First-principles data

Crystal & Symmetry & System & Method & Remark & Result \\
\hline
titanium aluminide (TiAl) & #123 & freestanding 2.95-nm-thick (110)-oriented thin film, Miller indices of the four-atom cell, 21-layer slab, Al-terminated on both sides, 300 K, transport along [001] & DFT (r2SCAN) & not checked against measurements; magnetic here, unlike the bulk, perhaps spuriously; functionals differ widely on its moments & ballistic conductance per unit width G/W 21.6 G₀/nm; ballistic conductance per unit cross-sectional area 0.568 ×10¹⁵ S/m²; (G$_{bal}$/A)/(G$_{bal}$/A)_bulk 0.799; σ/σ$_{bulk}$ in the constant relaxation time approximation with τ = τ$_{bulk}$ 0.748; majority-spin fraction of the ballistic conductance 51 % \\
amorphous InGaZnO4 with 6.9 OH per nm² & - & band of the bend of OH bonded to Ga and In (the 5th highest in wavenumber of 5 such; one mode per cell) at the reacting site after the step O-SiH2(NEt2)* + H2O → O-SiH2(OH)* + HNEt2 (earlier: SiH2(NEt2)2 binds at O-H and loses NEt2 as HNEt2), 1.2 nm² cell & DFT (PBEsol) & not checked against measurements; one small patch, and a learned potential made the glass; the product may have lower forms & infrared band strength per cell for out-of-plane polarisation 16 km/mol \\
otherwise hydrogen-covered GaN(0001) surface & - & reaction H2O(g) + C2H5* → OH* + C2H6(g) (exchange with a surface group; the molecule's H atom bonds to the surface group's C atom, and the rest of the molecule stays on the surface) at a surface Ga atom, θ_H = 0.75 ML, neighbouring Ga site occupied by H, cell area 1.05 nm² & transition-state theory on HSE06-D3(BJ)//r2SCAN+rVV10 & not checked against measurements & log10(rate/s⁻¹) per free site from the gas at 1 Torr, 700 °C 4.0; log10(rate/s⁻¹) per free site from the gas at 1 Torr, 900 °C 3.8; log10(rate/s⁻¹) per free site from the gas at 1 Torr, 1100 °C 3.6; log10[k(700 °C)/s⁻¹], starting from the adsorbed state 7.8; log10[k(900 °C)/s⁻¹], starting from the adsorbed state 8.6; log10[k(1100 °C)/s⁻¹], starting from the adsorbed state 9.2 \\
otherwise clean InP(111)A 2×2 surface & - & reaction CH3* + H* → CH4(g) (recombinative desorption) at two bonded surface atoms (In-CH3 and P-H), surface cell area 1.80 nm² & transition-state theory on r2SCAN+rVV10 & this method missed its lab check on barriers; a higher saddle may lie on the way & decadic logarithm of the kinetic constant for passing over the barrier, k in s⁻¹, at 400 °C 1.0; decadic logarithm of the kinetic constant for passing over the barrier, k in s⁻¹, at 550 °C 3.2; decadic logarithm of the kinetic constant for passing over the barrier, k in s⁻¹, at 700 °C 4.7 \\
fluorinated α-Al$_{2}$O$_{3}$(0001), θ(F) = 10.2 nm⁻² & - & reaction Al* + 3 F* + 2 Hacnac(g) → Al vacancy + AlF(acnac)2(g) + 2 HF(g) (acnac = 4-iminopent-2-en-2-olate) at a top Al atom (originally bonded to 3 F and 3 O), restructured surface, 1.37 nm² supercell & ωB97M-V//r2SCAN+rVV10 & r2SCAN+rVV10 missed its lab check on which materials etch; the surface has many rebuilt forms, and lower ones may exist & energy of the overall reaction per atom removed 3.76 eV \\
amorphous SiO$_{2}$ with a surface OH density of 4.1 nm⁻² & - & band of the O-H stretch of weakly hydrogen-bonded OH bonded to Si (mixed with the O-H stretch of hydrogen-bonded OH bonded to Si; one mode per cell) at the reacting site before the step O-H* + O-Si(nPr)Cl2* → (O)2Si(nPr)Cl* + HCl (earlier: Si(nPr)Cl3 binds at O-H and loses Cl as HCl), 1.5 nm² supercell & r2SCAN+rVV10 & not checked against measurements; one small patch, and a learned potential made the glass & infrared band strength per cell for out-of-plane polarisation 53 km/mol \\
the reaction MoH(cyclo[CCHCHCHCH])(CO)3* → MoH(CO)3* + cyclo[CCHCHCHCH]* on Mo(110) & - & - & harmonic transition-state theory on rev-vdW-DF2 & this method missed its lab check on barriers; an adsorbate's ring lies on the surface, and has nearly left its metal; the barrier may be far too high, as the path may not begin at the reactant's lowest pose & 200 °C forward rate constant, log10(k/s⁻¹) 5.4; 300 °C forward rate constant, log10(k/s⁻¹) 6.7; 400 °C forward rate constant, log10(k/s⁻¹) 7.7 \\
cadmium telluride (CdTe) & #216 & [110] compression with full transverse and shear relaxation & DFT (r2SCAN) & - & (V − V$_{0}$)/V$_{0}$ at 0.8% strain in compression -0.3 %; (V − V$_{0}$)/V$_{0}$ at 2% strain in compression -0.7 %; (V − V$_{0}$)/V$_{0}$ at 4% strain in compression -1.5 %; (V − V$_{0}$)/V$_{0}$ at 6% strain in compression -2.4 %; (V − V$_{0}$)/V$_{0}$ at 8% strain in compression -3.3 %; (V − V$_{0}$)/V$_{0}$ at 10% strain in compression -4.3 % \\
4H-SiC & P63mc & W on C's site, 4H polytype, hexagonal (h) C site, charge +2, W relaxed off the site, like an interstitial beside a vacancy, no free-carrier scattering, averaged over directions & PBEsol (partly with r2SCAN force constants) + T-matrix and Boltzmann transport & the same calculation in r2SCAN missed its lab check on dopants that give free carriers; the defect's scattering is probably a little low; from a small supercell, whose images affect the defect strongly & phononic thermal conductivity at 300 K with 1 × 10¹⁷ defects per cubic centimeter 416 W m⁻¹ K⁻¹; κ$_{ph}$ (T = 300 K, n$_{def}$ = 1 × 10¹⁸ cm⁻³) 363 W m⁻¹ K⁻¹; lattice thermal conductivity at 300 K for a defect concentration of 1 × 10¹⁹ cm⁻³ 218 W m⁻¹ K⁻¹; lattice thermal conductivity at 300 K for a defect concentration of 1 × 10²⁰ cm⁻³ 78.5 W m⁻¹ K⁻¹ \\
amorphous In-Ga-Zn-O (In:Ga:Zn = 3:1:2) & - & O atom (bonded to 1 In, 1 Ga and 2 Zn; 3.14 Å from the defect) at an O vacancy holding one H (charge -1; as H on metal; the missing O was bonded to 1 In and 2 Zn; nearest metals Zn at 1.8 Å, Zn at 2.0 Å, In at 2.1 Å, In at 3.3 Å and Ga at 3.4 Å) & LAK on r2SCAN geometries & such values missed their lab check; a learned potential made the glass; it may ionize in a larger cell; metals trap two of the electrons, and in HSE06 such forms are almost never as stable as charge +1 & ¹⁷O NMR quadrupolar coupling parameter C_Q 1.86 MHz \\
ZrO$_{2}$(-111) (monoclinic, hydroxylated, bridging OH at 4.5 nm⁻²) & - & F atom (bonded to C; one of 3 alike) of intact adsorbed CF3COOH, 0.75 nm⁻² coverage & r2SCAN ΔSCF on r2SCAN+rVV10 geometries & not checked against measurements; at best metastable, as a reacted form is lower; a bond of the surface opens & F 1s core-level shift (CLS) from the line of F bound to C in gas-phase CF$_{3}$COOH -1.92 eV; ΔBE_initial(F 1s) vs. F bonded to C in CF$_{3}$COOH(g) -0.58 eV; F 1s BE shift due to final-state effects, referenced to F bound to C in CF$_{3}$COOH vapor -1.34 eV \\
one F atom on free-standing monolayer 1H-WS2 with one S vacancy in the upper face & - & - & rev-vdW-DF2 on r2SCAN+rVV10 geometries & barely checked against measurements & binding energy at the most stable site (relative to the free atom, positive if bound) 4.19 eV; deepest-site energy with respect to half a F$_{2}$ molecule -3.01 eV; lowest-energy-site energy relative to adsorption on the pristine layer -2.51 eV \\
Ir(111)-(2×2)-O (θ = 1/4, fcc sites) & - & C atom (bonded to 3 C and Ir) of intact adsorbed (1,5-cyclooctadiene)(ethylcyclopentadienyl)iridium, 0.98 nm⁻² coverage & r2SCAN ΔSCF on r2SCAN+rVV10 geometries & its lab check passed, but had no case like this & BE(C 1s) relative to the Fermi edge with single-line experimental calibration 285.04 eV \\
interstitial oxygen near the interface between amorphous ZrO$_{2}$ and the underlying amorphous Al$_{2}$O$_{3}$ & - & 5.3 Å into amorphous ZrO$_{2}$ from interface 1, bonded to 1 O + 2 Zr at charge +2 and to 3 Zr at charge -2 & hybrid DFT (HSE06) & one site in one model; shallow levels aren't counted; the defect moves or rebonds away from this site; its depth differs with its charge & q(E$_{F}$ = E$_{VBM}$), a-ZrO$_{2}$ 2 e; q at E$_{F}$ = E$_{CBM}$ of amorphous ZrO$_{2}$ -2 e \\
wurtzite AlN & P63mc & Ca on Al's site next to Zr on Al's site, charge +1, spin 1/2, about C1 symmetry, nucleus: Ca with 5 N at 2.16 to 2.76 Å, part of the defect, 2.19 Å from the atom with the most spin & DD-PBE0 on HSE06 geometries & - & ∫(ρ↑ − ρ↓) dV over the atom's Voronoi cell 0.048 electrons \\
CH3C(CH)O adsorbed on Al/Ru-terminated RuAl(110) & - & - & rev-vdW-DF2 & - & closest C(ads)–Ru(surf) contact 2.06 Å; closest C(ads)–Al(surf) contact 2.34 Å; closest O(ads)–Al(surf) contact 1.92 Å; closest O(ads)–Ru(surf) contact 2.28 Å; d$_{max}$(C-H) within the adsorbate 1.11 Å; longest C-C bond length in the adsorbate 1.50 Å \\
single-layer MoS$_{2}$ with an amorphous SiO$_{2}$ overlayer & - & S atom (bonded to 3 Mo at 2.36 to 2.37 Å; 0.7 Å from the defect's centre; 1.7 Å into the monolayer MoS2 from the interface) at an S vacancy (charge -1; spin moment 1 μB; 1.5 Å into the monolayer MoS2 from the interface) in a stack & PBEsol ΔSCF on HSE06+D3(BJ) geometries & atoms' shifts narrowly missed their lab check; one small model of the interface; the mean of any spin-split line; includes a wider rearrangement of the stack; atoms move off their sites & S 2p core-level shift from the average line within undefected single-layer MoS$_{2}$ -0.39 eV \\
reaction Rh(cod)(Cp)* → Rh(cyclo[CCHCHCHCH])(cod)* + H* on Rh(211) precovered with 7.3 CO per nm² & - & 1.78 nm² cell, cod: 1,5-cyclooctadiene & RPBE//rev-vdW-DF2 & an adsorbate's ring lies on the surface, and has nearly left its metal; the reactant is unbound in this method, so this means little & reaction barrier measured from the adsorbed reactant 1.88 eV \\
[Sn(C$_{2}$H$_{4}$NO$_{2}$)$_{2}$] in water & - & distorted pyramidal, with the ion at the apex, singlet, ligand bound by 2 amine N and 2 carboxyl O; ligand, in any protonation state: glycinate & B3LYP-D4/C-PCM with no outer waters & - & Sn–O_carboxyl bond distance 2.215 Å; Sn–N(amine) distance 2.448 Å \\
As on Si's site near the interface of SiO2 on Si0.75Ge0.25(001) strained to Si & - & interface 1, depth 1.2 Å into a-SiO$_{2}$, 4 oxygen neighbors & hybrid DFT (HSE06) & one site in one model; this method missed its lab check & isotropic Si-29 hyperfine coupling constant of the atom with the largest spin density, charge state 0 -578.1 MHz \\
disilicon dinitride oxide (Si$_{2}$N$_{2}$O) & #36 & vanadium at the Si position, charge -2, spin 3/2, about C1 symmetry, nucleus: Si with 1 O at 1.64 Å and 3 N at 1.65 to 1.76 Å, 3.28 Å from the atom with the most spin & hybrid DFT (HSE06) & the isotropic part lacks core polarization & ²⁹Si principal hyperfine coupling constant (smallest in magnitude) -13.7 MHz; ²⁹Si principal hyperfine coupling constant (intermediate in magnitude) -14.2 MHz; ²⁹Si HF tensor principal value A$_{ii}$ (largest in magnitude) -16.0 MHz \\
the product complex of the gas-phase ligand exchange Sn(C2H5)Cl3 + Zn(C2H5)2 → Sn(C2H5)2Cl2 + Zn(C2H5)Cl & - & singlet & PBE0-D3(BJ)//ωB97X-D3(BJ) & not checked against measurements & enthalpy relative to the separated reactants at 298 K -130.9 kJ/mol \\
second intermediate in the aqueous cleavage of the Ge-Ge bond of GeH(GeH3)(OH)-GeH3 (a cluster model of germanium) by water (helped by NH3) & - & 3 further explicit waters, etchant at 1 mol/L, associative path; at this point: with the bond broken and a new group on the center & ωB97M-V/SMD//B3LYP-D4 & - & intrinsic atomic orbital (IAO) charge on the Ge center 1.02 e; IAO atomic charge on the departing Ge atom -0.39 e \\
HfZrO4 & Pc & Ga on Hf's site next to Sr on Hf's site, polar orthorhombic phase, Hf and Zr in alternate (001) planes, charge -3 & DFT (r2SCAN) & such values missed their lab check, which had only other elements & initial-state chemical shift of the zirconium 3d binding energy for one atom 4.8 Å from the centre of the defect, referenced to the perfect lattice -0.64 eV \\
MoF$_{5}$ + CH$_{3}$OH → Mo(CH$_{3}$O)F$_{4}$ + HF (gas-phase protonolysis) & - & - & PBE0-D3(BJ)//ωB97X-D3(BJ) & the same calculation in ωB97M-V missed its lab check on transition metals' reaction enthalpies & enthalpy change from reactants to products at 298 K -30.8 kJ/mol \\
clean monoclinic HfO$_{2}$(-111) surface & - & Cl atom (in Cl3Zr; bonded to Zr) of the adsorbed product of the step ZrCl4 → ZrCl3* + Cl*, 0.76 nm⁻² coverage & r2SCAN ΔSCF on r2SCAN+rVV10 geometries & not checked against measurements; the product may have lower forms & Cl 2p3/2 core-level shift (CLS) from the line of Cl bound to Zr in gas-phase ZrCl$_{4}$ -2.07 eV; ΔBE_initial(Cl 2p3/2) vs. Cl bonded to Zr in ZrCl$_{4}$(g) -1.04 eV; Cl 2p3/2 BE shift due to final-state effects, referenced to Cl bound to Zr in ZrCl$_{4}$ vapor -1.03 eV \\
a Si dangling bond (backed by two C and one O) near the interface of SiO2 on 3C-SiC(001) & - & 0.8 Å into the 3C-SiC from interface 1 & TASK & one site in one model; one charge is only metastable; the same calculation in HSE06 failed its lab check & transition level above valence band of 3C-SiC (0/-1) 2.45 eV \\
CH$_{3}$NC adsorbed at 15.3 Si nm⁻² precoverage on the Ni-terminated δ-Ni$_{2}$Si(100) surface (axes b<a<c) & - & 1.05 nm² surface supercell & rev-vdW-DF2 & - & net charge of the adsorbed species by Bader analysis -1.80 e; ΔΦ (after minus before adsorption) -0.44 eV; maximum harmonic vibrational wavenumber of the adsorbate 3039 cm⁻¹ \\
peroxyacetic acid oxidation of the Si-Si bond in Si(OH)$_{3}$-Si(SiH$_{3}$)(GeH$_{3}$)$_{2}$, a cluster model of SiGe, in water & - & 3 more waters included explicitly, 1 mol dm⁻³ etchant, oxidation proceeds stepwise & LC-ωPBE-D3(BJ)/SMD//B3LYP-D4 & this method missed its lab check & ΔG of the reactant complex vs. separated reactants (25 °C) 11.9 kJ/mol; Gibbs energy of activation for TS1 measured from the separated reactants (Si-O formation and H transfer, 25 °C) 74.4 kJ/mol; Gibbs free energy at 25 °C of adduct intermediate Int1 referenced to the infinitely separated reactants 70.9 kJ/mol; relative free energy at 25 °C of the adduct formed as the second intermediate, with the sum of the isolated reactants set to zero 45.7 kJ/mol; TS3 ΔG relative to infinitely separated reactants, Si-O bond formation, Si-Si bond cleavage, O-O bond cleavage and H transfer, 25 °C 85.0 kJ/mol; relative free energy of the product complex (PC) at 25 °C, with the sum of the isolated reactants set to zero -502.5 kJ/mol \\
amorphous In-Zn oxide (In:Zn = 1:3) & - & Zn atom (neighbours O at 1.81, 1.90 and 1.92 Å; nearest metal Zn at 2.76 Å; 2.36 Å from the defect) at an O vacancy (charge +2; the missing O was bonded to 1 In and 3 Zn; nearest metals Zn at 2.4 Å, In at 2.4 Å, Zn at 2.5 Å, Zn at 2.7 Å and Zn at 2.9 Å) & DFT (r2SCAN) & such values missed their lab check; a learned potential made the glass & ⁶⁷Zn C_Q 57.8 MHz; asymmetry parameter of the nuclear quadrupole interaction 0.46 \\
amorphous In-Ga oxide (In:Ga = 1:5) & - & Ga atom (bonded to 4 O at 1.84 to 1.96 Å), defect-free, quenched sample 6 & HSE06 on r2SCAN geometries & such values missed their lab check; a learned potential made the glass & quadrupole interaction constant C_Q of the ⁷¹Ga nucleus -29.4 MHz \\
diamond cubic Si & Fd-3m & Bi on Si's site next to Pt on Si's site, charge 0, spin 1/2, about Cs symmetry, nucleus: Si with 4 Si at 2.35 to 2.36 Å, 5.6 Å from the atom with the most spin & hybrid DFT (HSE06) & the ground state is unsure & ∫(ρ↑ − ρ↓) dV over the atom's Voronoi cell 0.032 electrons; s-projected spin magnetization within the atom's PAW sphere 0.003 electrons; net p-electron spin within the atom's projector augmented-wave sphere 0.012 electrons; N$_{d}$↑ − N$_{d}$↓ in the atom's PAW sphere 0.001 electrons \\